lutetium bismuth sulfide Lu5Bi3S12 [No. 5] by r2SCAN+rVV10 → G-modulus 31 GPa, Young modulus 78 GPa
potassium indium aluminum telluride K3In2AlTe6 [No. 140], (110) surface plane by r2SCAN+rVV10 (remark: may be polar) → surface energy per unit area 0.6 J/m²
titanium tungsten carbide Ti3W4C7 [No. 166] by DFT (r2SCAN) → computed Eg 0.0 eV
cobalt nickel aluminum silicide CoNi2Al3Si4 [No. 139], (211) surface plane, spin polarization neglected by DFT (r2SCAN) → work function φ 4.5 eV
intermetallic FeBeAl [No. 5] by DFT (r2SCAN) → computed Eg 0.0 eV
nickel carbide Ni4C [No. 51] by DFT (r2SCAN) (remark: the magnetic order is undecided) → magnetic moment per atom 0.2 Bohr magnetons per atom
HfZr2Pd2 [P4/nmm], (001) surface, sites: 1 by RPA, on RPBE's structures → E_ads(H) from the RPA -0.11 eV
TiSiAs [No. 129], (001) surface plane, slab: large by RPBE → RPBE adsorption energy of CO -0.33 eV
intermetallic PrOs2 [No. 40] by RPBE (remark: −1.41 eV on another face) → RPBE ΔE_ads(*N) -1.04 eV
Hf9N10H2 [No. 164] by DFT (r2SCAN) → surface energy for the energetically favored orientation and termination 0.10 J/m², Φ (lowest-energy face, lowest-energy termination) 2.06 eV
neodymium actinium copper oxide Nd3AcCu4O12 [No. 204] by DFT (r2SCAN) → mass per unit volume 8.08 g cm⁻³, energy relative to competing phases 28 meV atom⁻¹
Zr3(CN2)N3 [No. 47] by DFT (r2SCAN) → mass per unit volume 4.59 g cm⁻³, energy relative to competing phases 162 meV atom⁻¹, atomisation energy per atom 6.68 eV atom⁻¹, total density of states (TDOS) at EF 0.09 per eV per atom
titanium gallium silicide Ti2GaSi3 [No. 51] by DFT (r2SCAN) → atomic volume 15 Å^3/atom
gadolinium mercury phosphide GdHg8P15 [No. 156] by r2SCAN+rVV10 → atomic volume 23 Å^3/atom
SrNiO3 (strontium nickelate) [No. 194] by r2SCAN+U → ΔEf -1.8 eV atom⁻¹
SnSO4 [Pnma] by r2SCAN+rVV10 → self-trapped hole (STH) binding energy 0.80 eV, self-trapped hole level depth 2.47 eV